First-principles data

With r²SCAN, we obtain for tetragonal lanthanum nickel beryllium silicide LaNi₈BeSi₄ (I4/mcm, #140) a magnetic moment of 0.0 μB/atom.
Calculations on rhombohedral tantalum vanadium carbide TaVC₂ (R3̄m, #166) with r²SCAN yield a magnetic moment of 0.0 μB/atom.
With r²SCAN+rVV10, we obtain for hexagonal calcium beryllium silicide CaBeSi (P6₃/mmc, #194) a magnetic moment of 0.0 μB/atom.
Calculations on orthorhombic Mn-Ga compound MnGa₂ (Cmmm, #65) with r²SCAN+rVV10 yield a magnetic moment of 0.0 μB/atom.
With r²SCAN, we obtain for orthorhombic LiB₃O₅ (C222₁, #20) a magnetic moment of 0.0 μB/atom.
Calculations on cubic MnZrF₆ with r²SCAN yield a magnetic moment of 0.0 μB/atom.
Calculations on tetragonal gallium aluminum telluride GaAlTe₅ (I4̄, #82) with r²SCAN yield a magnetic moment of 0.0 μB/atom.
With GGA-PBE, we obtain for KB2H7 (I-4) a magnetic moment of 0.0 μB/atom.